Calculated properties

Crystal  Space group  observed  Theory  Polycrystalline shear wave velocity [km s⁻¹]  Debye temperature from elastic wave velocities [K]
AlKTe<sub>2</sub>  P4<sub>2</sub>/m, #84  -  PBEsol  0.866  80.50
ordered Hf<sub>0.5</sub>Ti<sub>0.5</sub>Fe<sub>2</sub>  P-3m1, #164  -  PBEsol  2.912  412.3
GaZn<sub>2</sub>AgS<sub>4</sub>  Aem2, #39  -  MACE-MPA-0 (machine-learned potential)  2.385  287.6
WC  P6<sub>3</sub>/mmc, #194  WC (P-6m2): transverse speed of sound 4.3 km/s (ceramic, hot-pressed, 2.8 wt% W2C, about 1% porosity), Debye temperature 617 K (from elastic constants, per gram-atom basis, average or preferred value)  PBEsol  4.081  617.0
RhCa<sub>2</sub>  I4/mcm, #140  -  PBEsol  2.342  267.3
TiSiO<sub>4</sub>  Cmmm, #65  -  AM05  5.851  925.6
CoIr<sub>2</sub>MgC  P4/mmm, #123  -  PBEsol  3.085  443.3
CdAg<sub>2</sub>GeSSe<sub>3</sub>  P1, #1  -  PET-OMAD-S (machine-learned potential)  1.655  190.7